According to one-shot HSE06 on r2SCAN+rVV10 orbitals and geometries, an unsupported 6-cation-layer slab model of the brookite TiO2 (010) surface (2 adsorbed H2O per face per 47 Å² surface unit cell, indices based on a 9.2 × 5.4 × 5.1 Å unit cell) (remark: not checked against measurements; these methods wrongly put other TiO2 phases below rutile) has an energy with respect to bulk rutile (P42/mnm) and gas-phase H2O at 0 K of 8.0 meV per cation and a relative energy of the corresponding bulk phase (bulk rutile, P42/mnm, taken as zero) of -42.7 meV per cation.